DFT results

KVS2O8 in R-3 was studied in SCAN+rVV10, where its largest local spin magnetic moment μ_spin equals 1.859 μ_B.
RhAuCu2 in P4/mmm was studied in GGA-PBEsol, where its formation enthalpy equals 0.06 eV atom⁻¹.
Within DFT-LDA, the (110) surface of ScCo in Pm-3m (13.0 Å film) (remark: doubtful: it includes the strain energy of another functional's geometry) is found to have a specific surface energy of 2.09 J m⁻².
Within MACE-MPA-0 (machine-learned potential), MgIrNiGa in F-43m is found to have a compression modulus of 152 GPa.
Within PET-OMat-S (machine-learned potential), Co4Ni2Pt3Cu in Cm is found to have a volume per atom of 12.6 Å3/atom.
Zr substituting for Y in MgYRh in P31m (1 in 9) was studied in HSE (remark: doubtful: it includes the strain energy of another functional's geometry), where its ΔE_sub equals 0.62 eV.
Within GGA-PBEsol, LaCrCl3F3 in Fmm2 (remark: doubtful) is found to have a directional harmonic mean hole mass ⟨1/mh*⟩⁻¹ of 5.237 m_e.
Within GGA-PBEsol, Sc2Zn2Si in C2/m is found to have a volume per atom of 16.5 Å3/atom.